| compound | symmetry | system | functional | remark | result | experiment |
|---|---|---|---|---|---|---|
| ZnIn3AsTe4 | P1 | - | r²SCAN and r²SCAN+rVV10 | - | largest Pockels coefficient 6.31 pm/V; largest n3r 180 pm/V; largest n3r over the permittivity along the field 14.5 pm/V | - |
| YAu | Cmcm | - | PBEsol+SOC | - | resistivity rise at 300 K 0.35 % per K; resistivity at 77 K 6.3 μΩ cm; resistivity of 8nm wire along best of three axes at 300 K 35 μΩ cm; current weighted mean free path at 300 K 6.2 nm; Drude lifetime at 300 K 12 fs; electronic thermal conductivity by Wiedemann Franz at 300 K 23 W/(m K) | - |
| Ho2CuB4O10 | P2_1/c | - | DFT (r2SCAN) | - | rms displacement at 298 K (B, a) 0.059 Å; rms displacement at 298 K (B, b) 0.062 Å; rms displacement at 298 K (B, c) 0.058 Å; rms displacement at 298 K (O, a) 0.063 Å; rms displacement at 298 K (O, b) 0.069 Å; rms displacement at 298 K (O, c) 0.063 Å | - |
| ordered Ag2Te0.5Se2.5 | I4/m | - | DFT (r2SCAN) | - | mean phonon frequency (Ag) 87 cm-1; mean phonon frequency (Te) 114 cm-1; mean phonon frequency (Se) 104 cm-1 | - |
| PS3F | Pc | - | r²SCAN and r²SCAN+rVV10 | - | refractive indices for light polarised (at θ = 31° from z and φ = 0° from x) 1.884; refractive indices for light polarised (along b) 1.990; refractive indices for light polarised (at θ = 59° from z and φ = 180° from x) 2.066 | - |
| Ho(CH3ON)2(HCO2)3 | C2 | - | DFT (r2SCAN) | - | electron Frohlich coupling 12.0; hole Frohlich coupling 8.97; mean longitudinal polar phonon 45 meV | - |
| monoclinic ZrO2 | P2_1/c | - | DFT (r2SCAN) | - | energy above hull 0.0 meV/atom; cohesive energy 7.53 eV/atom; density 5.78 g/cm³ | cohesive energy = 7.59 eV per atom (atomization enthalpy at 298 K, from measured heats, thermochemical cycle), density = 5850 kg/m³ (monoclinic baddeleyite, 298 K) |
| ordered W0.5Mo0.5Se2 | P-6m2 | hole carriers | HSE06+SOC | - | Seebeck coefficient at 300 K (doping 1e+18 per cm³) 480 μV/K; Seebeck coefficient at 300 K (doping 1e+19 per cm³) 285 μV/K; Seebeck coefficient at 300 K (doping 1e+20 per cm³) 116 μV/K; Seebeck coefficient at 300 K (doping 1e+21 per cm³) 25 μV/K | - |
| YPdF6 | P-1 | - | DFT (r2SCAN) | - | highest phonon frequency 621 cm-1; highest longitudinal phonon frequency at gamma 621 cm-1; mean phonon frequency 256 cm-1; Debye temperature of the mean phonon frequency 490 K; widest phonon gap 0 cm-1; zero point energy 47.5 meV/atom | - |
| MnS2 | P-3m1 | at a temperature of 600 K | r²SCAN+rVV10 | - | median speed (heat carriers along the worst direction) 0.92 km/s; median lifetime (heat carriers along the worst direction) 9.3 ps | - |
| MgAl10O16 | R3m | - | DFT (r2SCAN) | - | mean linear thermal expansion at 300 K 5.0 ppm/K; mean linear thermal expansion from 300 to 1000 K 7.0 ppm/K; fully quasi harmonic thermal expansion at 300 K 5.1 ppm/K; mean Gruneisen parameter at 300 K 1.07; thermal pressure at 300 K 3.0 MPa/K; zero point swelling 0.90 % of volume | - |
| Heusler Ru2TiSn | Fm-3m | hole carriers | HSE06+SOC | - | Seebeck coefficient at 600 K (doping 1e+18 per cm³) 470 μV/K; Seebeck coefficient at 600 K (doping 1e+19 per cm³) 300 μV/K; Seebeck coefficient at 600 K (doping 1e+20 per cm³) 124 μV/K | - |
| ZnO | P6_3mc | - | DFT (r2SCAN) | without LO-TO splitting | top optical phonon 559 cm⁻¹ | - |
| β′-MoO3 | P2_1/c | at a temperature of 300 K | DFT (r2SCAN) | - | lattice thermal conductivity (a) 7.4 W/(m K); lattice thermal conductivity (b) 3.5 W/(m K); lattice thermal conductivity (c) 4.9 W/(m K) | - |
| PdAuF5 | P-1 | - | DFT (r2SCAN) | - | nearest neighbours (Au–F) 1.94 Å; nearest neighbours (Pd–F) 2.07 Å | - |
| Sr2WMoO6 | P2_1/c | - | r²SCAN+U | - | mean phonon frequency (Sr) 129 cm-1; mean phonon frequency (W) 192 cm-1; mean phonon frequency (Mo) 241 cm-1; mean phonon frequency (O) 410 cm-1 | - |